DFT results

crystal, symmetry, method, remark, result, lab value
Ti2TaRe, I4/mmm, r2SCAN, -, highest magnetic moment on any atom 0.86 μB; volume magnetization μ_0M 0.00 T; modulus of the electron spin polarization P(E_F) 0.0 %; E(lowest non-FM order) − E(FM) -12 meV per magnetic atom, -
Gd3Rh2B2N3, I4/mmm, r2SCAN, the magnetic order is undecided, highest magnetic moment on any atom 6.91 μB; volume magnetization μ_0M 0.00 T; modulus of the electron spin polarization P(E_F) 0.0 %; E(lowest non-FM order) − E(FM) -1 meV per magnetic atom, -
CrSI, F-43m, r²SCAN+rVV10, -, highest magnetic moment on any atom 2.83 μB; volume magnetization μ_0M 0.46 T, -
zinc-blende MnSe, F-43m, HSE06, -, highest magnetic moment on any atom 4.40 μB; volume magnetization μ_0M 0.00 T; E(lowest non-FM order) − E(FM) -83 meV per magnetic atom, -
NaZrRuH6, F-43m, r2SCAN, -, highest magnetic moment on any atom 0.35 μB; volume magnetization μ_0M 0.12 T; modulus of the electron spin polarization P(E_F) 69 %; E(lowest non-FM order) − E(FM) 28 meV per magnetic atom, -
SrAuGe, P6_3/mmc, r2SCAN, -, highest magnetic moment on any atom 0.08 μB; volume magnetization μ_0M 0.04 T; modulus of the electron spin polarization P(E_F) 48 %; E(lowest non-FM order) − E(FM) 10.6 meV per magnetic atom, -
Cs2BeMnCl6, Fm-3m, r²SCAN+rVV10, -, highest magnetic moment on any atom 4.46 μB; volume magnetization μ_0M 0.00 T; E(lowest non-FM order) − E(FM) -7 meV per magnetic atom, -
LaRu2Ga2, P4/mmm, r2SCAN, -, highest magnetic moment on any atom 0.58 μB; volume magnetization μ_0M 0.13 T; modulus of the electron spin polarization P(E_F) 41 %; E(lowest non-FM order) − E(FM) 14 meV per magnetic atom, -
MgAs, F-43m, r²SCAN+rVV10, the magnetic order is undecided, highest magnetic moment on any atom 0.21 μB; volume magnetization μ_0M 0.09 T; modulus of the electron spin polarization P(E_F) 1 %; E(lowest non-FM order) − E(FM) 1 meV per magnetic atom, -
CaUF6, Amm2, r²SCAN+U, the magnetic order is undecided, highest magnetic moment on any atom 1.65 μB; volume magnetization μ_0M 0.23 T; E(lowest non-FM order) − E(FM) 0.0 meV per magnetic atom, -
LiRh, Pm-3m, r2SCAN, the magnetic order is undecided, highest magnetic moment on any atom 0.37 μB; volume magnetization μ_0M 0.18 T; modulus of the electron spin polarization P(E_F) 35 %; E(lowest non-FM order) − E(FM) 3 meV per magnetic atom, -
Cu2FeGaTe4, P-4m2, r²SCAN+rVV10, -, highest magnetic moment on any atom 3.27 μB; volume magnetization μ_0M 0.00 T; E(lowest non-FM order) − E(FM) -320.7 meV per magnetic atom, -
Zr5NiIn2, I4/mcm, r²SCAN+rVV10, the magnetic order is undecided, highest magnetic moment on any atom 0.32 μB; volume magnetization μ_0M 0.00 T; modulus of the electron spin polarization P(E_F) 0.0 %; E(lowest non-FM order) − E(FM) -2 meV per magnetic atom, -
rutile CrO2, P42/mnm, r²SCAN+U, -, highest magnetic moment on any atom 1.91 μB; volume magnetization μ_0M 0.82 T; modulus of the electron spin polarization P(E_F) 100 %; E(lowest non-FM order) − E(FM) 167 meV per magnetic atom, saturation magnetisation = 0.647 T (298 K)
U3Os3Sb4, I-42d, r2SCAN, -, highest magnetic moment on any atom 2.06 μB; volume magnetization μ_0M 0.13 T; modulus of the electron spin polarization P(E_F) 2 %; E(lowest non-FM order) − E(FM) -51.1 meV per magnetic atom, -